Calculated properties

*CH₃NCH + *O → *CH₃NC + *OH on Ru(0001)
functional: rev-vdW-DF2
C-H bond length in the transition state (breaking bond): 1.45 angstrom
length of the forming H-O bond in the transition state: 1.26 angstrom
TS imaginary mode frequency with a frozen slab (absolute value): 1620 cm^-1
q_ads(TS), net Bader charge: -1.13 e
ZPE correction to Ea,fwd: -0.20 eV

cyclo[C(CH₂CH₃)(O)CHCHCHCHCH]* → cyclo[C(CH₂CH₃)(O)CCHCHCHCH]* + H* on Mo(321)
functional: rev-vdW-DF2
C-H bond length in the transition state (breaking bond): 1.69 angstrom
TS imaginary mode frequency with a frozen slab (absolute value): 1081 cm^-1
q_ads(TS), net Bader charge: -1.80 e
ZPE correction to Ea,fwd: -0.17 eV

CHCOH(a) → CCOH(a) + H(a) on the Rh(211) facet
functional: rev-vdW-DF2
C-H bond length in the transition state (breaking bond): 1.57 angstrom
TS imaginary mode frequency with a frozen slab (absolute value): 758 cm^-1
q_ads(TS), net Bader charge: -0.39 e
ZPE correction to Ea,fwd: -0.14 eV